{"formula": "Fe2MnAl", "sg": "I4/mmm", "case": "(110) surface", "xc": "DFT (r2SCAN)", "E_surf [J m-2]": 2.10}
{"formula": "orthorhombic CrThS3", "sg": "Pnma, orthorhombic", "case": "(111) surface", "xc": "r²SCAN+rVV10", "E_surf [J m-2]": 1.03}